Computed values

Task: estimate the DFT-PBE result for InP (indium phosphide) (+2% biaxial strain in the (001) plane).
Answer: calculated minimum direct band gap 0.219 eV
In the lab, unstrained InP (cubic (-43m), F-43m) shows a band gap of 1.35 eV.

Q: What does PBE0 give for PbSiP$_{2}$ (R3m)?
A: The calculated minimum direct band gap is 1.966 eV.